Calculations on Mo3CuAl2 (space group Amm2) with optB88-vdW yield a density of electronic states g(E) within roughly 0.2 eV on either side of the Fermi level of 0.778 states/eV per atom. With DFT-r2SCAN, we obtain for Ca2Pt2Ga (space group Immm) a density of electronic states g(E) within roughly 0.2 eV on either side of the Fermi level of 0.394 states/eV per atom, an intraband plasma frequency ωp (isotropic average) of 4.425 eV and an orientation-averaged ρλ product of 17.07 10⁻¹⁶ Ω m².